Simulation summary

Q: What does DFT (r2SCAN) give for monoclinic Po$_{3}$TeSe$_{8}$ (No. 5) (remark: doubtful: it includes the strain energy of another functional's geometry)?
A: The formation energy is -0.04 eV/atom.

Task: estimate the r2SCAN+SOC result for orthorhombic Zr$_{2}$InScC$_{4}$ (No. 65).
Answer: formation energy -0.21 eV/atom

Task: estimate the hybrid DFT (HSE06) result for triclinic InPdNb$_{3}$Hf (No. 1).
Answer: formation energy -0.24 eV/atom

Q: What does optPBE-vdW give for InGa6As7 (R3m) (remark: doubtful: it includes the strain energy of another functional's geometry)?
A: The formation energy is -0.30 eV/atom.

Task: estimate the MACE-MPA-0 (machine-learned potential) result for tetragonal In$_{2}$AgAsS$_{2}$ (No. 119).
Answer: formation energy -0.36 eV/atom

Q: What does r2SCAN+SOC give for MgCuGa (P-62m)?
A: The formation energy is -0.15 eV/atom.

Task: estimate the PET-MAD-S 1.6 (machine-learned potential) result for monoclinic Ag$_{2}$Au$_{3}$PtPd$_{4}$La$_{2}$ (No. 6).
Answer: formation energy -0.61 eV/atom

Task: estimate the DFT (PBEsol) result for monoclinic ordered ScHf$_{0.5}$Zr$_{0.5}$NO$_{2}$ (No. 5).
Answer: formation energy -2.76 eV/atom

Task: estimate the hybrid DFT (HSE06) result for rhombohedral BiScSr$_{2}$O$_{6}$ (No. 148).
Answer: formation energy -2.48 eV/atom

Task: estimate the hybrid DFT (HSE06) result for monoclinic In$_{3}$SbS$_{3}$ (No. 8).
Answer: formation energy -0.48 eV/atom

Task: estimate the PET-OMat-S (machine-learned potential) result for cubic RuMnTi$_{2}$ (No. 225).
Answer: formation energy -0.51 eV/atom

Q: What does DFT (PBEsol) give for monoclinic ordered InP$_{0.6}$As$_{0.2}$Sb$_{0.2}$ (No. 8)?
A: The formation energy is -0.16 eV/atom.

Task: estimate the BLYP result for HfTiZn4Al2 (P-6m2) (remark: doubtful: it includes the strain energy of another functional's geometry).
Answer: formation energy -0.03 eV/atom

Q: What does DFT (r2SCAN) give for CuPt-ordered GaAs$_{0.5}$Sb$_{0.5}$?
A: The formation energy is -0.30 eV/atom.

Q: What does DFT (PBEsol) give for rhombohedral Ac$_{2}$SH$_{4}$ (No. 166)?
A: The formation energy is -1.06 eV/atom.

Task: estimate the r2SCAN+SOC result for CrB-type niobium monoboride.
Answer: formation energy -0.85 eV/atom

Task: estimate the DFT (LDA) result for orthorhombic InB$_{2}$As$_{2}$Sb (No. 44) (remark: doubtful: it includes the strain energy of another functional's geometry).
Answer: formation energy 0.21 eV/atom

Task: estimate the DFT (PBEsol) result for Pd2Sn3 (P-3m1).
Answer: formation energy -0.37 eV/atom

Task: estimate the DFT (r2SCAN) result for tetragonal Cu$_{2}$LiSb$_{2}$ (No. 139).
Answer: formation energy -0.10 eV/atom

Q: What does hybrid DFT (HSE06) give for Ti2GaGe3 (Amm2)?
A: The formation energy is -0.48 eV/atom.

Q: What does DFT (LDA) give for HfV3S3Se5 (Pm) (remark: doubtful: it includes the strain energy of another functional's geometry)?
A: The formation energy is -0.92 eV/atom.

Task: estimate the DFT (r2SCAN) result for tetragonal VRb$_{2}$F$_{4}$ (No. 139).
Answer: formation energy -3.05 eV/atom

Task: estimate the vdW-DF-cx result for hexagonal GaPd$_{2}$La$_{2}$As (No. 187) (remark: doubtful: it includes the strain energy of another functional's geometry).
Answer: formation energy -0.99 eV/atom

Task: estimate the mBEEF result for PrSF (P4/nmm) (remark: doubtful: it includes the strain energy of another functional's geometry).
Answer: formation energy -3.31 eV/atom

Task: estimate the SevenNet-0 (machine-learned potential) result for cubic AgCuPtSb (No. 216).
Answer: formation energy -0.05 eV/atom

Q: What does SevenNet-l3i5 (machine-learned potential) give for hexagonal In$_{3}$RuIr$_{2}$Mg$_{3}$ (No. 189)?
A: The formation energy is -0.19 eV/atom.

Q: What does MACE-MPA-0 (machine-learned potential) give for monoclinic ordered InP$_{0.6}$As$_{0.4}$ (No. 5)?
A: The formation energy is -0.24 eV/atom.

Q: What does RPA@r2SCAN give for AuFeO2 (R-3m)?
A: The formation energy is -1.03 eV/atom.

Q: What does PET-OMat-S (machine-learned potential) give for tetragonal Ag$_{2}$EuSi$_{2}$ (No. 139)?
A: The formation energy is -0.37 eV/atom.

Task: estimate the DFT (LDA) result for orthorhombic Al$_{2}$AuPt$_{2}$Zr$_{3}$Mg (No. 38) (remark: doubtful: it includes the strain energy of another functional's geometry).
Answer: formation energy -0.83 eV/atom

Q: What does DFT (r2SCAN) give for trigonal BGa$_{3}$P$_{3}$Sb (No. 156)?
A: The formation energy is -0.12 eV/atom.

Q: What does hybrid DFT (HSE06) give for monoclinic AgCu$_{2}$C$_{3}$N$_{3}$S$_{3}$ (No. 8)?
A: The formation energy is 0.14 eV/atom.